First-principles data

We ran DFT-PBE on a (100) film of Pt3Au2Cu (about 9 Å thick (on the ordered crystal's own axes), with Ni for the outermost Au) and found that its work function Φ is 4.90 eV. When a (0001)-oriented surface of hcp cobalt (10.1 Å thick layer) is calculated with PW91, the work function Φ is 4.99 eV. Measurements on the (0001) surface of Co (P63/mmc) find a work function of 5.2 eV (single crystal, (0001) face, angle-resolved photoemission). When a (10-10) film of Ti (about 10 Å thick, with Al for the outermost Ti) is calculated with DFT-PBE, the work function Φ is 4.59 eV. We ran DFT-PBEsol on a (110)-oriented surface of tetragonal niobium phosphide (NbP) (I41md) (8.2 Å thick layer) and found that its work function Φ is 4.00 eV. We ran DFT-r2SCAN on a (110)-oriented surface of cubic Ru2NbTi (Fm-3m) (8.8 Å thick layer) and found that its work function Φ is 4.54 eV. When a (10-10)-oriented surface of rhombohedral VTaC2 (R-3m) (5.3 Å thick layer) is calculated with DFT-PBE, the work function Φ is 4.26 eV. When the (100) surface of Ti2GeSi3 (C2) (8.5 Å film) is calculated with DFT-r2SCAN, the work function Φ is 4.24 eV. We ran MS2 on a sheet of trigonal VAsBr (P3m1) (2L) (remark: doubtful) and found that its work function Φ is 3.83 eV. When a (110) film of InTe (about 13 Å thick, with Pb for the outermost In) is calculated with DFT-PBEsol, the work function Φ is 4.05 eV. When a (110)-oriented surface of tetragonal BiPdHf (I4mm) (11.9 Å thick layer) is calculated with rev-vdW-DF2, the work function Φ is 4.14 eV. We ran DFT-PBEsol on a sheet of WNbTe3S and found that its work function Φ is 5.01 eV. When a (11-20)-oriented surface of hexagonal ordered Ta0.5Nb0.5C (P-6m2) (9.2 Å thick layer) is calculated with DFT-PBE, the work function Φ is 4.14 eV. When a (100)-oriented surface of tetragonal Ag2SrSi2 (I4/mmm) (8.8 Å thick layer) is calculated with r2SCAN+D3(BJ), the work function Φ is 3.83 eV. When the (110) surface of IrCuAl2 (Cmme) (10.8 Å film) is calculated with DFT-PBE, the work function Φ is 4.73 eV. When a sheet of monoclinic TaHfSe2Te2 (Pm) (1-layer) is calculated with PBE+D3(BJ) (remark: doubtful), the work function Φ is 4.66 eV. When the (100) surface of β-SbO2 (C2/c) (8.7 Å film) is calculated with DFT-r2SCAN, the work function Φ is 7.11 eV.